Formula & Space group & System & Theory & Remark & Result \\
\hline
zinc-blende Si$_{0.5}$Ge$_{0.5}$ & - & Ag incorporated on the Si sublattice, an ordered alloy, charge 0, spin 1/2, about Cs symmetry, nucleus: Si with 4 Ge at 2.38 to 2.40 Å, 4.67 Å from the atom with the most spin, mean of 2 alike & DD-PBE0 on HSE06 geometries & not the lowest state that a search found; not HSE06's ground state; may be spin-contaminated; sensitive to the k-mesh; rough, as it's sensitive to the k-mesh; the isotropic part lacks core polarization & isotropic ²⁹Si hyperfine coupling a -10.1 MHz; axial ²⁹Si hyperfine coupling b (A∥ = a + 2b) -3.51 MHz \\
amorphous InGaZnO$_{4}$ generated with a cooling rate of 270 K/ps & - & O atom (neighbours Zn at 1.98 Å (which has 6 O), Zn at 2.00 Å (4 O), In at 2.17 Å (5 O), In at 2.18 Å (6 O)), defect-free, melt-quenched sample 7, broadened by 1 eV, energy scale aligned to the experimental peak of ZnO & r²SCAN with a full core hole & not checked against measurements; a learned potential made the glass & peak cross-section of the O K-edge absorption (1st of 3 peaks) 1.11 Mb; peak cross-section of the O K-edge absorption (2nd of 3 peaks) 0.54 Mb; peak cross-section of the O K-edge absorption (3rd of 3 peaks) 0.37 Mb \\
cubic Si & Fd$\bar{3}$m & Ta at an Si lattice site, negative Frank partial (vacancy type),, Burgers vector 1/3⟨111⟩, line along ⟨110⟩, fault plane (111), core structure: 5/7 ring, with every atom fourfold, one defect per 15.4 Å of line & r²SCAN & not checked against measurements & transition level above the bulk valence band (+1/0, at the core) 0.24 eV; transition level above the bulk valence band (+1/0, in the bulk) 0.15 eV; transition level above the bulk valence band (0/-1, in the bulk) 0.51 eV \\
AlH(C$_{2}$H$_{5}$)$_{2}$ + SiH$_{4}$ → AlH$_{2}$(C$_{2}$H$_{5}$) + SiH$_{3}$CH$_{2}$CH$_{3}$ (gas-phase ligand exchange) & - & - & PBE0-D3(BJ)//ωB97X-D3(BJ) & not checked against measurements & activation enthalpy at 298 K (from separated reactants, singlet path) 69.1 kJ/mol \\
a (100) superlattice of anatase TiO2 and SnO2 & - & 2 and 1 cation planes in turn, stress-free, space group Imma, the ideal anatase cell's axes & r²SCAN+rVV10 & not checked against measurements & lattice constant a 3.813 Å; lattice constant b 3.873 Å; lattice constant c 9.828 Å; volume per formula unit 36.29 Å³ \\
aminated m-HfO$_{2}$(001) with 3.8 NH$_{2}$ and 3.8 OH per nm², all in bridging positions & - & recoil ejection of O from the surface, PKA: O with 3 O–Hf bonds to the surface, depth from topmost atom: 2.63 Å, E$_{PKA}$ = 12.42 eV, direction: outward normal, cell: 1.06 nm², temperature: 0 K, one trajectory & r²SCAN molecular dynamics & - & magnetic moment within the O's atomic spheres (at 4.45 fs) 0.00 μB; magnetic moment within the O's atomic spheres (at 9.15 fs) 0.00 μB; magnetic moment within the O's atomic spheres (at 13.42 fs) 0.00 μB; magnetic moment within the O's atomic spheres (at 19.33 fs) 0.33 μB; magnetic moment within the O's atomic spheres (at 26.44 fs) 0.86 μB; magnetic moment within the O's atomic spheres (at 33.15 fs) 0.88 μB \\
rhombohedral AlLaO$_{3}$ & R$\bar{3}$c & Al vacancy next to N incorporated on the O sublattice, most stable configuration of each charge state & DD-r²SCAN & rough, as the host's stress is far from linear; not checked against measurements & relaxation volume (charge +2, Fermi level at the valence band top) 7.1 Å³; relaxation volume (charge +2, Fermi level at the conduction band bottom) 4.5 Å³; slope of the formation energy with tensile biaxial strain in the (001) plane (charge +2, Fermi level at the valence band top) -164 meV/%; slope of the formation energy with tensile strain under uniaxial stress along [100] (charge +2, Fermi level at the valence band top, minimum over orientations) -126 meV/%; slope of the formation energy with tensile strain under uniaxial stress along [100] (charge +2, Fermi level at the valence band top, maximum over orientations) 12 meV/% \\
reaction Rh(acac)(cod)* → Rh(acac)* + cod* on Rh(111) precovered with 5.1 O per nm² & - & 1.57 nm² cell, acac: acetylacetonate, cod: 1,5-cyclooctadiene & harmonic transition-state theory on rev-vdW-DF2 & this method missed its lab check on clean surfaces' barriers; the barrier may be far too high, as the path may not begin at the reactant's lowest pose; any barrier to entering the layer is left out; only an estimate, as no saddle converged; may be too fast, as any rise to the separated fragments isn't counted & log10 of the reaction probability per collision from the gas (300 °C, if the layer doesn't block it) -7.1 \\
pristine copper (100) substrate & - & Si atom (in Cl2HSi; bonded to H and 2 Cl, and to 4 Cu of the surface) of reacted SiHCl3 (split into Cl2HSi (on Cu) and Cl (on Cu)), coverage = 0.99/nm2 & r²SCAN ΔSCF on r²SCAN+rVV10 geometries & its lab check passed, but had no case like this; other products may be lower & core-level Si 2p3/2 binding energy (from the Fermi level, calibrated to one measured line) 101.01 eV \\
MgAl2O4 spinel & Fd-3m & Se on O's site & HSE & - & zero phonon line (electron capture at charge +1) 5.06 eV; relaxation energy (electron capture at charge +1) 1.20 eV; mean phonon energy (electron capture at charge +1) 75 meV; lower bound on the Huang Rhys factor (electron capture at charge +1) 16.1; classical barrier to nonradiative capture (electron capture at charge +1) 3.10 eV; emission peak if radiative (electron capture at charge +1) 3.86 eV \\
amorphous In-Ga-Zn oxide (In:Ga:Zn = 1:3:2) & - & In atom (bonded to 5 O at 2.03 to 2.47 Å), defect-free, quenched sample 6 & LAK on r²SCAN geometries & such values missed their lab check, which had only other elements; a learned potential made the glass & quadrupole coupling C_Q of ¹¹⁵In -378 MHz \\
cubic AlOs & Pm$\bar{3}$m & Ag diffusion by exchange with a vacancy, substitutional on the Os site, paired with an Os vacancy, chemical potentials limited by the elemental phases or spontaneous vacancy formation, competing compounds neglected & RPBE on r²SCAN geometries & the same calculation in r2SCAN missed its lab check; an upper bound; diffusion in real samples may be far faster & activation energy of diffusion with equilibrium vacancies (Os-rich) 3.89 eV; activation energy of diffusion with equilibrium vacancies (Al-rich) 3.16 eV \\